Computed values

- ZnO, indium replacing zinc paired with magnesium replacing zinc, in the q = +1 charge state: r²SCAN Bader charge of one Zn atom 3.6 Å from the defect center 1.27 e, Bader charge of one Zn atom 3.9 Å from the defect center 1.27 e, ⟨q_Bader⟩ over 2 Zn atoms at 4.3 Å from the defect centre 1.27 e, Bader charge of one O atom 4.5 Å from the defect center -1.28 e, ⟨q_Bader⟩ over 2 Zn atoms at 4.6 Å from the defect centre 1.27 e
- a-InGaZnO₄ (6.9 OH/nm²), surface Zn atom (bonded to 3 O, and to O of the adsorbate; 1.0 Å below the adsorbate-free surface's top heavy atom) beside reacted CO2 (turned into CHO3 (with OH from the slab, on In and Zn)), surface coverage 0.86 nm⁻²: r²SCAN on r²SCAN+rVV10 geometries (remark: one small patch, and a learned potential made the glass; the surface is metastable, as it has a lower form; other products may be lower) ground-state QTAIM charge of Zn 1.32 e, Bader charge of Zn with the core hole (hole charge included) 1.92 e